First-principles data

Task: estimate the G₀W₀@r²SCAN result for monoclinic Hf2CsI9 (P2/c).
Answer: lowest direct QP gap from one-shot GW starting from r2SCAN 3.79 eV and E_g,dir − E_g (G0W0 on r2SCAN) 0.09 eV

Q: What does an optimally tuned hybrid (PBE-based, with a spin-orbit correction) give for triclinic CdKGeAs2 (P-1)?
A: The calculated E_g,dir − E_g,fund (OT hybrid functional) is 0.11 eV.

Task: estimate the r2SCAN meta-GGA result for monoclinic IrSnSe (P21).
Answer: D_calc 10.59 g/cc, decomposition energy (negative if stable) 25 meV per atom and cohesive energy of the solid 4.73 eV/atom

Task: estimate the r²SCAN+rVV10 result for the triclinic RbSb2Se4(011) surface (P-1).
Answer: surface energy per unit area 0.2 J/m^2

Task: estimate the r²SCAN+rVV10 result for tetragonal ZnEu2Na (P4/mmm).
Answer: maximum local magnetic moment 6.96 Bohr magnetons, magnetization 0.00 T, Fermi-level spin polarization magnitude 0.00 % and FM stabilisation energy against the most favourable competing order -39 meV per magnetic atom

Q: What does HSE06 hybrid DFT give for tetragonal ZnK2SiTe4 (I-42m)?
A: The calculated VBM–CBM gap is 1.8 eV.

Task: estimate the r2SCAN meta-GGA result for tetragonal Pd5ScSb (P4/mmm).
Answer: E_form -0.7 eV/atom

Q: What does r²SCAN+rVV10 give for tetragonal SnMgCu2Te4 (I-42m)?
A: The calculated VBM–CBM gap is 0.4 eV.

Q: What does r2SCAN meta-GGA give for interstitial cobalt (Co_i) in tetragonal Ni4La3P4O2 (I4/mmm)?
A: The E_b of one added Co atom is -2.26 eV, the relaxation volume of one Co interstitial is 17.6 Å3 and the change in total cell magnetisation on addition of one cobalt atom is 0.00 Bohr magnetons.

Task: estimate the r2SCAN meta-GGA result for the (130) surface of TlHo5Te4 (I4/m).
Answer: E_ad (intact N2, r2SCAN) -0.55 eV

Task: estimate the r²SCANh result for triclinic Zn16MgTl15Li16S32 (P1).
Answer: calculated VBM–CBM gap 0.9 eV

Task: estimate the r2SCAN meta-GGA result for the (113) surface of Ti2AlGe3 (Amm2).
Answer: surface energy per unit area 1.4 J/m^2

Task: estimate the r2SCAN meta-GGA result for Ba2InGaO5 (Imma).
Answer: net magnetic moment μ 0.0 μB per atom

Task: estimate the r2SCAN meta-GGA result for the cubic AlTi3O(100) surface (Pm-3m).
Answer: surface energy per unit area 1.5 J/m^2

Task: estimate the r2SCAN meta-GGA result for hexagonal GaMg6Ge2 (P-62m).
Answer: calculated VBM–CBM gap 0.0 eV

Q: What does r2SCAN meta-GGA give for the monoclinic Al2CdAu7(011) surface (P21) (remark: perhaps lowered by a distortion)?
A: The surface energy per unit area is 0.8 J/m^2.

Task: estimate the r2SCAN meta-GGA result for δ-WN (P-6m2).
Answer: modulus of rigidity 177 GPa and E-modulus 463 GPa
Experimentally, WN (phase not stated) has a Young's modulus of 390 GPa (single crystal).

Q: What does r2SCAN meta-GGA give for cubic Cu20Tb3Sb11 (F-43m) (remark: 4f moments left out)?
A: The net magnetic moment μ is 0.0 μB per atom.

Task: estimate the HSE06 hybrid DFT result for trigonal Zn2SrAs2 (P-3m1).
Answer: calculated VBM–CBM gap 1.2 eV

Task: estimate the r²SCAN+rVV10 result for MnRh4In3 (P4/mmm).
Answer: cell volume per atom 16 Å3/atom

Task: estimate the r2SCAN meta-GGA result for the orthorhombic CoVGe(101) surface (Pnma).
Answer: E_vac − E_F 4.2 eV

Task: estimate the r2SCAN meta-GGA result for Ti3AlN (Pm-3m).
Answer: cell volume per atom 14 Å3/atom

Q: What does r²SCAN+U give for orthorhombic Cu24LuBa7O32 (Fmmm)?
A: The E_form is -1.4 eV/atom.

Task: estimate the HSE06 hybrid DFT result for SrMo2O5(SeO3)2 (P-1).
Answer: calculated VBM–CBM gap 4.1 eV

Task: estimate the r2SCAN meta-GGA result for a (110)-oriented surface of ferrous pseudobrookite (iron dititanate).
Answer: non-dissociative H2O adsorption energy E_ads with the chosen functional -0.82 eV

Q: What does r2SCAN meta-GGA give for tetragonal Al2Ag2La (P4/nmm)?
A: The modulus of rigidity is 34 GPa and the E-modulus is 90 GPa.

Task: estimate the r2SCAN meta-GGA result for orthorhombic HgLiAsO4 (Cmcm).
Answer: B_0 76 GPa

Task: estimate the r2SCAN meta-GGA result for monoclinic Zr3ScC2ON (Pm).
Answer: E_form -1.8 eV/atom

Task: estimate the r2SCAN meta-GGA result for Ba3La4O9 (Cc).
Answer: D_calc 6.52 g/cc, decomposition energy (negative if stable) 38 meV per atom and cohesive energy of the solid 6.27 eV/atom

Q: What does r2SCAN meta-GGA give for tetragonal Al9Nb7 (P4/mmm)?
A: The net magnetic moment μ is 0.0 μB per atom.

Task: estimate the HSE06 hybrid DFT result for triclinic Al8In3FeSb12 (P1).
Answer: calculated VBM–CBM gap 0.7 eV

Task: estimate the r²SCAN+rVV10 result for the monoclinic HgAg2GeSe2S2(001) surface (C2).
Answer: surface energy per unit area 0.4 J/m^2